{"compound": "Ga3In2NiY3", "space_group": "P31m", "system": "Al incorporated on the Ga sublattice, sublattice concentration 1/9", "method": "MACE-MPA-0 (machine-learned potential)", "substitution energy [eV]": 0.0}
{"compound": "Hf2TiGa2", "space_group": "P4/mbm", "system": "Pb substituting for Ga, 1 in 12", "method": "SevenNet-l3i5 (machine-learned potential)", "substitution energy [eV]": 1.5}